Simulation summary

Crystal, Space group, System, Functional, Calculated bandgap energy [eV]
AgScP2Se6, "P-31c, No. 163", "two-dimensional crystal, 1 layer", r2SCAN+D3(BJ)-ATM, 1.93